DFT (PBEsol) run on K2ZnGeCl6 in R3 finished: lowest zone-centre optic mode frequency (negative when imaginary) = 35.08 cm-1
DFT-LDA run on Ag3Te in Pm-3m finished: theoretical bandgap = 0.0 eV
PBEsol+DMFT run on Ti3TaN in Pm-3m finished: theoretical bandgap = 0.0 eV
BEEF-vdW run on Sr3Cu2AgAs3 in R32 finished: density of states within about 0.4 eV of the Fermi energy = 0.190 states/eV per atom, max. Γ phonon freq. (computed cell) = 200.1 cm-1
r2SCAN meta-GGA run on CsAu (cesium auride) in Fm-3m finished: theoretical bandgap = 2.4 eV [expt.: CsAu (CsCl type, Pm-3m): optical gap = 2.6 eV (298 K)]
DFT (PBEsol) run on BaCu2Sn in R-3m finished: density of states within about 0.2 eV of the Fermi energy = 0.397 states/eV per atom, average electron speed at the Fermi level = 5.962 10⁵ m/s, polycrystalline shear modulus in the Voigt-Reuss-Hill approximation = 24.35 GPa, isotropic Young's modulus in the Voigt–Reuss–Hill (VRH) scheme = 63.32 GPa, elastic constant C11 = 118.7 GPa, elastic constant C12 = 54.57 GPa
DFT (PBEsol) run on Mg2Si2PAs3 in C2 finished: bulk modulus = 65 GPa
PET-OMat-S (machine-learned potential) run on CoNi4Al5 in P4/mmm finished: bulk modulus = 160 GPa
AM05 run on TaWGeSi3 in P4mm finished: density of states within about 0.2 eV of the Fermi energy = 0.230 states/eV per atom
DFT (PBEsol) run on CaYZn2 in Fm-3m finished: density of states within about 0.2 eV of the Fermi energy = 0.647 states/eV per atom, average electron speed at the Fermi level = 4.753 10⁵ m/s, intraband plasma frequency ω_p (isotropic average) = 4.777 eV, ⟨ρλ⟩ (orientational average) = 11.98 10⁻¹⁶ Ω m²
PBEsol+SOC run on FeNi2HgN in P4/mmm finished: magnetic moment = 0.4 μB per atom
optB88-vdW run on InAl3BSb5 in R3m (remark: doubtful: it includes the strain energy of another functional's geometry) finished: ΔH_f = 0.0 eV/atom